Relaxed structures from a DFT study of an ordered monolayer of the sulfonic acid C6H6O3S (R-SO3H → RSO3* + ½ H2, R = phenyl) on bare RuAl(110)

They can include metastable forms, forms that only their symmetry keeps from distorting, and reference structures, such as a clean host or a free molecule. Many lattices were held, and may come from another functional. Learned potentials proposed many of the starting structures, and made any amorphous part.

A slab (16 Al, 12 C, 10 H, 6 O, 16 Ru and 2 S atoms), relaxed in rev-vdW-DF2 with the first 16 atoms held:
62
Lattice="5.9535 0 0 0 8.4196 0 0 0 30" pbc="T T F"
Al 1.488 0 1
Al 4.465 0 1
Ru 0 2.105 1
Ru 2.977 2.105 1
Al 1.488 4.21 1
Al 4.465 4.21 1
Ru 0 6.315 1
Ru 2.977 6.315 1
Ru 0 0 3.105
Ru 2.977 0 3.105
Al 1.488 2.105 3.105
Al 4.465 2.105 3.105
Ru 0 4.21 3.105
Ru 2.977 4.21 3.105
Al 1.488 6.315 3.105
Al 4.465 6.315 3.105
Ru 0 2.105 5.178
Ru 2.977 2.104 5.178
Al 1.489 4.221 5.193
Al 4.465 4.222 5.199
Al 1.488 8.407 5.2
Al 4.466 8.408 5.193
Ru 0 6.314 5.292
Ru 2.977 6.315 5.292
Al 1.488 2.067 7.247
Al 4.466 2.144 7.246
Ru 3.002 0.037 7.302
Ru 5.929 0.037 7.3
Ru 0.025 4.175 7.301
Ru 2.952 4.174 7.3
Al 4.464 6.262 7.521
Al 1.488 6.369 7.522
O 3.216 0.227 9.525
O 5.718 0.225 9.526
O 0.239 3.983 9.525
O 2.74 3.983 9.527
O 1.483 6.106 9.606
O 4.459 6.523 9.605
S 1.491 4.654 9.956
S 4.468 7.975 9.956
C 1.475 4.533 11.717
C 4.453 8.097 11.717
H 0.424 0.653 11.803
H 3.397 3.554 11.804
H 5.477 5.455 11.849
H 2.499 7.179 11.85
C 5.523 0.287 12.377
C 2.544 3.923 12.378
C 0.352 5.007 12.403
C 3.328 7.627 12.403
C 5.46 0.424 13.765
C 2.482 3.79 13.767
C 0.312 4.879 13.792
C 3.288 7.76 13.791
H 0.331 0.91 14.294
H 3.306 3.304 14.296
H 5.397 5.253 14.34
H 2.418 7.39 14.34
C 1.373 4.269 14.471
C 4.35 8.37 14.47
H 4.308 0.062 15.556
H 1.332 4.16 15.558

A slab (16 Al, 12 C, 10 H, 6 O, 16 Ru and 2 S atoms), relaxed in rev-vdW-DF2 with the first 16 atoms held:
62
Lattice="2.9768 8.4196 0 -5.9535 0 0 0 0 30" pbc="T T F"
Al -4.465 0 1
Al -1.488 0 1
Ru -2.977 2.105 1
Ru 0 2.105 1
Al -1.488 4.21 1
Al 1.488 4.21 1
Ru -2.977 6.315 1
Ru 0 6.315 1
Ru -2.977 0 3.105
Ru 0 0 3.105
Al -4.465 2.105 3.105
Al -1.488 2.105 3.105
Ru -2.977 4.21 3.105
Ru 0 4.21 3.105
Al -1.488 6.315 3.105
Al 1.488 6.315 3.105
Ru -2.969 2.105 5.174
Ru -0.008 2.104 5.174
Al -1.488 4.221 5.2
Al 1.488 4.222 5.198
Al -1.489 8.407 5.197
Al 1.489 8.407 5.2
Ru -2.977 6.314 5.289
Ru 0 6.315 5.288
Al -4.466 2.107 7.206
Ru -2.99 0.043 7.305
Ru 0.014 0.041 7.307
Al -1.488 2.107 7.28
Ru -2.99 4.172 7.305
Ru 0.013 4.172 7.307
Al -1.488 6.276 7.511
Al 1.487 6.358 7.511
O -5.715 0.227 9.534
O -3.212 0.232 9.534
O -3.217 3.98 9.536
O 0.234 3.99 9.534
O 1.489 6.108 9.582
O -1.489 6.526 9.585
S 1.489 4.661 9.955
S -1.484 7.974 9.955
C 1.474 4.58 11.717
C -1.496 8.061 11.717
H -2.504 0.517 11.823
H -2.509 3.71 11.831
H -0.519 5.408 11.823
H 2.467 7.227 11.831
C -3.371 0.173 12.391
C -3.378 4.054 12.396
C 0.33 5.02 12.39
C -2.637 7.621 12.395
C -3.419 0.26 13.783
C -3.429 3.974 13.788
C 0.301 4.943 13.782
C -2.663 7.705 13.786
H -2.568 0.681 14.325
H -2.578 3.558 14.333
H -0.581 5.296 14.321
H 2.41 7.353 14.328
C 1.395 4.418 14.48
C -1.569 8.236 14.479
H 1.364 4.354 15.57
H -1.598 8.305 15.569

A slab (16 Al, 12 C, 10 H, 6 O, 16 Ru and 2 S atoms), relaxed in rev-vdW-DF2 with the first 16 atoms held:
62
Lattice="-8.9303 4.2098 0 -2.9768 -4.2098 0 0 0 30" pbc="T T F"
Ru -5.954 -2.105 1
Ru -2.977 -2.105 1
Al -10.419 0 1
Al -7.442 0 1
Al -4.465 0 1
Al -1.488 0 1
Ru -8.93 2.105 1
Ru -5.954 2.105 1
Al -4.465 -2.105 3.105
Al -1.488 -2.105 3.105
Ru -8.93 0 3.105
Ru -5.954 0 3.105
Ru -2.977 0 3.105
Ru 0 0 3.105
Al -7.442 2.105 3.105
Al -4.465 2.105 3.105
Al -4.465 -0.002 5.123
Ru -5.954 -2.106 5.226
Al -10.417 0 5.208
Al -7.469 -0.004 5.166
Al -1.463 0.001 5.166
Ru -8.929 2.105 5.25
Ru -2.968 -2.102 5.261
Ru -5.962 2.099 5.262
Ru -5.916 0.003 7.169
Ru -3.014 0.005 7.17
Ru -8.904 0.05 7.294
Ru -8.957 4.168 7.295
Al -7.403 -2.075 7.431
Al -4.503 -2.125 7.433
Al -1.5 -2.112 7.493
Al -7.429 2.121 7.499
O -4.367 -2.053 9.475
O -1.905 -1.93 9.515
O -7.01 1.926 9.52
O -4.558 2.056 9.455
O -3.028 -4.122 9.626
O -8.878 -0.081 9.649
S -3.102 -2.69 9.959
S -5.816 2.698 9.96
H -5.578 0.329 11.52
C -3.163 -2.513 11.714
C -5.722 2.485 11.709
H -5.24 -3.121 11.806
H -10.057 2.396 11.838
H -8.793 0.386 12.113
C -5.601 1.181 12.206
C -4.359 -2.812 12.376
C -2.026 -2.08 12.4
C -8.722 -0.612 12.548
C -5.51 1 13.585
C -4.402 -2.69 13.764
C -2.086 -1.968 13.791
C -8.637 -0.811 13.928
H -5.416 -0.01 13.988
H -5.331 -2.918 14.293
H -1.207 -1.621 14.34
C -5.545 2.106 14.444
C -3.266 -2.277 14.471
H -8.654 0.051 14.599
H -5.479 1.955 15.524
H -3.306 -2.185 15.559

A slab (20 Al, 12 C, 10 H, 6 O, 20 Ru and 2 S atoms), relaxed in rev-vdW-DF2 with the first 20 atoms held:
70
Lattice="-8.9303 8.4196 0 -2.9768 -4.2098 0 0 0 30" pbc="T T F"
Ru -2.977 -2.105 1
Al -4.465 0 1
Al -1.488 0 1
Ru -8.93 2.105 1
Ru -5.954 2.105 1
Ru -2.977 2.105 1
Al -10.419 4.21 1
Al -7.442 4.21 1
Al -4.465 4.21 1
Ru -8.93 6.315 1
Al -4.465 -2.105 3.105
Al -1.488 -2.105 3.105
Ru -5.954 0 3.105
Ru -2.977 0 3.105
Ru 0 0 3.105
Al -7.442 2.105 3.105
Al -4.465 2.105 3.105
Ru -8.93 4.21 3.105
Ru -5.954 4.21 3.105
Al -7.442 6.315 3.105
Ru -3.007 -2.106 5.236
Al -7.419 0.004 5.187
Al -4.492 0.005 5.221
Al -1.491 -0.012 5.2
Ru -8.945 2.105 5.23
Ru -5.957 2.114 5.199
Ru -2.959 2.097 5.229
Al -10.402 4.227 5.202
Al -7.457 4.208 5.195
Ru -8.902 6.326 5.224
Ru -5.929 4.184 7.244
Al -1.481 -2.068 7.269
Ru -3.011 -0.014 7.294
Al -7.448 2.128 7.315
Al -4.449 2.124 7.281
Ru -11.871 4.216 7.295
Ru -8.937 4.225 7.332
Ru -5.98 0.045 7.379
Al -4.497 -2.157 7.493
Al -7.418 6.258 7.459
O -4.494 -2.013 9.498
O -3.163 0.055 9.523
O -11.735 4.138 9.528
O -7.327 6.341 9.46
O -5.647 0.157 9.656
O -9.254 4.346 9.662
S -4.416 -0.605 9.969
S -10.45 3.535 9.96
H -9.698 7.016 11.567
H -4.056 -2.84 11.739
C -4.277 -0.693 11.723
C -10.592 3.38 11.712
H -4.466 1.453 11.933
H -8.54 3.937 12.081
C -8.85 7.189 12.235
C -4.075 -1.929 12.342
C -4.312 0.503 12.449
C -9.484 3.615 12.527
C -8.968 7.015 13.613
C -3.91 -1.962 13.729
C -4.144 0.451 13.831
C -9.62 3.437 13.905
H -9.925 6.699 14.033
H -3.758 -2.922 14.226
H -4.162 1.376 14.411
C -7.866 7.241 14.446
C -3.945 -0.777 14.47
H -8.764 3.621 14.559
H -7.962 7.099 15.525
H -3.815 -0.809 15.554

A slab (20 Al, 12 C, 10 H, 6 O, 20 Ru and 2 S atoms), relaxed in rev-vdW-DF2 with the first 20 atoms held:
70
Lattice="2.9768 8.4196 0 -5.9535 4.2098 0 0 0 30" pbc="T T F"
Ru -2.977 2.105 1
Ru 0 2.105 1
Al -4.465 4.21 1
Al -1.488 4.21 1
Al 1.488 4.21 1
Ru -2.977 6.315 1
Ru 0 6.315 1
Al -1.488 8.42 1
Al 1.488 8.42 1
Ru -2.977 10.524 1
Ru 0 0 3.105
Al -1.488 2.105 3.105
Ru -2.977 4.21 3.105
Ru 0 4.21 3.105
Al -4.465 6.315 3.105
Al -1.488 6.315 3.105
Al 1.488 6.315 3.105
Ru -2.977 8.42 3.105
Ru 0 8.42 3.105
Al -1.488 10.524 3.105
Ru -0.028 2.109 5.23
Al -4.446 4.215 5.179
Al -1.509 4.209 5.232
Al 1.488 4.209 5.218
Ru -2.988 6.328 5.183
Ru 0.011 6.3 5.183
Al -1.469 8.419 5.232
Al 1.469 8.412 5.178
Ru -2.949 10.518 5.229
Ru 0 10.523 5.272
Ru -0.002 0.003 7.219
Al -1.489 6.317 7.223
Ru -0.016 4.26 7.334
Al 1.525 6.282 7.29
Al -4.503 6.351 7.292
Ru -2.962 8.373 7.335
Ru -3.011 4.288 7.36
Ru 0.034 8.345 7.363
Al -1.512 2.094 7.468
Al -1.467 10.542 7.467
O -1.438 2.22 9.499
O -1.54 10.415 9.495
O -2.695 4.343 9.602
O -0.195 4.338 9.586
O -2.787 8.3 9.586
O -0.287 8.29 9.604
S -1.447 3.642 9.974
S -1.534 8.994 9.973
C -1.421 3.565 11.736
C -1.559 9.077 11.734
H 0.645 2.921 11.769
H -3.639 9.677 11.767
H -3.47 4.209 11.927
H 0.504 8.48 11.926
C -0.236 3.172 12.366
C -2.751 9.451 12.364
C -2.564 3.911 12.459
C -0.407 8.762 12.457
C -0.203 3.128 13.76
C -2.782 9.505 13.757
C -2.512 3.867 13.853
C -0.458 8.816 13.851
H 0.717 2.831 14.268
H -3.707 9.787 14.265
H -3.398 4.133 14.434
H 0.434 8.573 14.432
C -1.337 3.478 14.501
C -1.639 9.186 14.498
H -1.302 3.449 15.592
H -1.672 9.223 15.589

A slab (20 Al, 12 C, 10 H, 6 O, 20 Ru and 2 S atoms), relaxed in rev-vdW-DF2 with the first 20 atoms held:
70
Lattice="-8.9303 8.4196 0 -2.9768 -4.2098 0 0 0 30" pbc="T T F"
Ru -2.977 -2.105 1
Al -4.465 0 1
Al -1.488 0 1
Ru -8.93 2.105 1
Ru -5.954 2.105 1
Ru -2.977 2.105 1
Al -10.419 4.21 1
Al -7.442 4.21 1
Al -4.465 4.21 1
Ru -8.93 6.315 1
Al -4.465 -2.105 3.105
Al -1.488 -2.105 3.105
Ru -5.954 0 3.105
Ru -2.977 0 3.105
Ru 0 0 3.105
Al -7.442 2.105 3.105
Al -4.465 2.105 3.105
Ru -8.93 4.21 3.105
Ru -5.954 4.21 3.105
Al -7.442 6.315 3.105
Ru -2.983 -2.106 5.192
Al -7.423 -0.003 5.201
Al -4.474 0.003 5.19
Al -1.479 -0.005 5.19
Ru -5.973 2.106 5.229
Ru -2.97 2.104 5.192
Al -10.438 4.211 5.201
Al -7.442 4.208 5.209
Ru -8.911 6.311 5.23
Ru -8.93 2.104 5.293
Ru -2.993 -4.173 7.342
Al -4.465 -2.103 7.311
Al -1.498 -2.059 7.272
Ru -5.939 -0.034 7.344
Ru -2.977 0.002 7.257
Al -4.457 2.063 7.273
Ru -8.99 4.223 7.287
Ru -5.895 4.201 7.285
Al -7.418 2.178 7.499
Al -7.466 6.246 7.502
O -7.42 2.016 9.492
O -7.469 6.409 9.498
O -6.135 -0.079 9.586
O -5.65 4.081 9.571
O -11.741 4.288 9.577
O -9.249 4.349 9.576
S -7.402 0.597 9.958
S -10.472 3.62 9.96
C -7.377 0.688 11.718
H -5.322 1.362 11.744
C -10.515 3.543 11.721
H -9.595 7.082 11.735
H -8.489 4.228 11.929
H -6.427 4.214 11.911
C -6.199 1.109 12.343
C -8.725 7.344 12.34
C -5.539 4.553 12.446
C -9.385 3.897 12.458
C -6.171 1.185 13.735
C -8.772 7.295 13.732
C -5.493 4.634 13.838
C -9.449 3.843 13.85
H -5.259 1.514 14.237
H -9.691 6.98 14.229
H -8.578 4.128 14.443
H -6.372 4.359 14.425
C -7.304 0.844 14.481
C -10.625 3.439 14.486
H -7.274 0.903 15.571
H -10.668 3.403 15.577

A slab (20 Al, 12 C, 10 H, 6 O, 20 Ru and 2 S atoms), relaxed in rev-vdW-DF2 with the first 20 atoms held:
70
Lattice="2.9768 8.4196 0 -5.9535 4.2098 0 0 0 30" pbc="T T F"
Ru -2.977 2.105 1
Ru 0 2.105 1
Al -4.465 4.21 1
Al -1.488 4.21 1
Al 1.488 4.21 1
Ru -2.977 6.315 1
Ru 0 6.315 1
Al -1.488 8.42 1
Al 1.488 8.42 1
Ru -2.977 10.524 1
Ru 0 0 3.105
Al -1.488 2.105 3.105
Ru -2.977 4.21 3.105
Ru 0 4.21 3.105
Al -4.465 6.315 3.105
Al -1.488 6.315 3.105
Al 1.488 6.315 3.105
Ru -2.977 8.42 3.105
Ru 0 8.42 3.105
Al -1.488 10.524 3.105
Ru 0.02 2.111 5.22
Al -4.445 4.206 5.187
Al -1.518 4.206 5.174
Ru -3.007 6.322 5.228
Ru 0.025 6.307 5.242
Al -1.483 8.408 5.223
Al 1.474 8.415 5.216
Ru -2.988 10.522 5.24
Ru 0.001 10.508 5.199
Al -4.436 8.423 5.267
Al -1.5 2.095 7.239
Al -1.51 6.325 7.194
Al -1.463 10.518 7.212
Ru -5.906 4.229 7.26
Ru -3.009 4.212 7.327
Ru -0.107 4.213 7.276
Al 1.541 6.288 7.44
Al -4.496 6.422 7.43
Ru -2.865 8.413 7.493
Ru 0.049 8.406 7.452
C -0.6 7.224 9.304
O -0.351 4.551 9.43
O 1.541 6.117 9.388
O -4.715 6.336 9.446
C -2.063 7.213 9.353
C -1.987 9.629 9.379
C -0.516 9.623 9.367
O -5.795 4.158 9.51
H -2.994 2.138 9.637
O -3.329 4.303 9.632
C -2.718 8.43 9.643
C 0.166 8.409 9.579
H -2.498 6.277 9.696
H -2.443 10.566 9.685
S -4.626 4.946 9.965
S 0.208 5.815 9.987
H 1.152 8.364 10.033
H -3.656 8.421 10.184
O 0.194 5.831 11.431
H 0.219 2.806 11.593
C -4.731 5.095 11.712
H -3.727 3.208 12.068
C 0.594 2.015 12.247
C -4.224 4.071 12.517
C 0.481 2.114 13.634
C -4.352 4.188 13.899
H 0.01 2.998 14.068
H -3.959 3.401 14.545
C -4.972 5.311 14.455
H -5.062 5.397 15.54
